Simulation summary

At the r2SCAN with independent particles and G0W0's gap, at 589 nm level, Ca$_{2}$(PO$_{4}$)I (Pbcm) (gap: G0W0, wavelength: 589, thickness: 500) shows a refractive index at 589 nm, if that lies below the direct gap of 1.82 and a birefringence at 589 nm, if that lies below the direct gap of 0.035.
According to r2SCAN with independent particles and HSE06's gap, at 589 nm, Li$_{4}$Re$_{4}$O$_{7}$SF$_{16}$ (Pm) (gap: HSE06, wavelength: 589, thickness: 500) has a refractive index at 589 nm, if that lies below the direct gap of 1.97 and a birefringence at 589 nm, if that lies below the direct gap of 0.227.
According to r2SCAN with independent particles and HSE06's gap, at 589 nm, lithium zinc vanadate (LiZnVO4) (R3) (gap: HSE06, wavelength: 589, thickness: 500) has a refractive index at 589 nm, if that lies below the direct gap of 1.94 and a birefringence at 589 nm, if that lies below the direct gap of 0.014.
At the r2SCAN with independent particles and HSE06's gap, at 589 nm level, Rb$_{2}$CaMgCl$_{6}$ (I4/m) (gap: HSE06, wavelength: 589, thickness: 500) shows a refractive index at 589 nm, if that lies below the direct gap of 1.68 and a birefringence at 589 nm, if that lies below the direct gap of 0.003.
At the r2SCAN+rVV10 with independent particles and HSE06's gap, at 589 nm level, MgCd$_{3}$Cl$_{8}$ (R$\bar{3}$m) (gap: HSE06, wavelength: 589, thickness: 500) shows a refractive index at 589 nm, if that lies below the direct gap of 1.84 and a birefringence at 589 nm, if that lies below the direct gap of 0.043.
According to r2SCAN+rVV10 with independent particles and HSE06's gap, at 589 nm, Be$_{2}$PoTe (P3m1) (gap: HSE06, wavelength: 589, thickness: 500) has a refractive index at 589 nm, if that lies below the direct gap of 2.92 and a birefringence at 589 nm, if that lies below the direct gap of 0.040.
At the r2SCAN with independent particles and HSE06's gap, at 589 nm level, KLaBe$_{4}$N$_{4}$ (P4/nbm) (gap: HSE06, wavelength: 589, thickness: 500) shows a refractive index at 589 nm, if that lies below the direct gap of 2.18 and a birefringence at 589 nm, if that lies below the direct gap of 0.011.
At the r2SCAN with independent particles and HSE06's gap, at 589 nm level, CsAlSiO$_{4}$ (P31c) (gap: HSE06, wavelength: 589, thickness: 500) shows a refractive index at 589 nm, if that lies below the direct gap of 1.59 and a birefringence at 589 nm, if that lies below the direct gap of 0.010.